DFT results

crystal & symmetry & experimental value & functional & result \\
\hline
thallium indium sulfide-III & - & TlInS2 (C2/c): band gap 2.2 eV (indirect) & hybrid DFT (HSE06) & calculated band gap 0.97 eV \\
Ga3Ni3Sc3H2 & P-62m & - & DFT (r2SCAN) & net magnetic moment 0.00 μB/atom \\
chalcopyrite lithium aluminum ditelluride & - & - & at 0 K, r²SCAN & largest clamped Pockels coefficient r 2.55 pm/V; clamped n³r in the best direction 33.3 pm/V; largest clamped n³r over the permittivity along the field 4.35 pm/V \\
MgCu2Si2 & I4/mmm & - & DFT-PBEsol & calculated band gap 0.00 eV \\